Calculated properties

Formula, System, Theory, Remark, "Segregation energy relative to the equivalent site in bulk CoSi2 (negative if bound), most stable site [eV]"
Mo_Si substitution at the Σ11 (113)[1-10] STGB in CaF2-type CoSi2, 1.07 solute atoms per nm², r²SCAN, not checked against measurements, -0.27